{"compound": "VOBr", "space_group": "Pmmn", "method": "r2SCAN+rVV10", "net magnetization [μB/atom]": 0.00}
{"compound": "BaGa3La5", "space_group": "Pnma", "method": "r²SCAN", "D_calc [g/cm^3]": 5.76, "ΔE vs. competing phases [meV per atom]": 66, "cohesion energy [eV/atom]": 3.79, "density of states at the Fermi level [per eV per atom]": 0.64}
{"compound": "O2Sr", "space_group": "C2", "method": "r²SCAN", "G-modulus [GPa]": 28, "Young's modulus [GPa]": 73}
{"compound": "BCo6", "space_group": "Pbcm", "method": "r²SCAN", "D_calc [g/cm^3]": 8.71, "ΔE vs. competing phases [meV per atom]": 67, "cohesion energy [eV/atom]": 4.95, "density of states at the Fermi level [per eV per atom]": 0.74}
{"compound": "CrMn2Pd", "space_group": "Pmma", "method": "r²SCAN", "net magnetization [μB/atom]": 0.00}
{"compound": "MoY", "space_group": "R-3m", "method": "r²SCAN", "D_calc [g/cm^3]": 6.08, "ΔE vs. competing phases [meV per atom]": 310, "cohesion energy [eV/atom]": 4.57, "density of states at the Fermi level [per eV per atom]": 0.86}
{"compound": "CCr3Sn", "space_group": "Cmcm", "method": "r²SCAN", "net magnetization [μB/atom]": 0.00}
{"compound": "AsHgNa", "space_group": "Pnma", "method": "r2SCAN+rVV10", "compression modulus [GPa]": 46}
{"compound": "(010)-oriented AlIrMn3 surface", "space_group": "P2_12_12_1", "method": "r²SCAN", "work function φ [eV]": 4.37}
{"compound": "N2OTa2", "space_group": "Pnma", "method": "r²SCAN", "ΔE_f [eV/atom]": -1.78}
{"compound": "BiO4Y", "space_group": "P2/c", "method": "r²SCAN", "average volume per atom [Å3/atom]": 13.2}
{"compound": "CrIr2O7", "space_group": "P21/c", "method": "r2SCAN+rVV10", "D_calc [g/cm^3]": 8.62, "ΔE vs. competing phases [meV per atom]": 74, "cohesion energy [eV/atom]": 5.10, "density of states at the Fermi level [per eV per atom]": 0.18}
{"compound": "(101)-oriented Re3W surface", "space_group": "P4_2/mmc", "method": "r²SCAN", "E_surf [J/m2]": 3.37}
{"compound": "RuSTe", "space_group": "Pmn2_1", "method": "r2SCAN+rVV10", "net magnetization [μB/atom]": 0.00}
{"compound": "GaO5PtY", "space_group": "P2_12_12_1", "method": "r2SCAN+U", "net magnetization [μB/atom]": 0.00}
{"compound": "Ru2SrTe5", "space_group": "I4/mcm", "method": "r²SCAN", "D_calc [g/cm^3]": 5.44, "ΔE vs. competing phases [meV per atom]": 366, "cohesion energy [eV/atom]": 3.66, "density of states at the Fermi level [per eV per atom]": 0.13}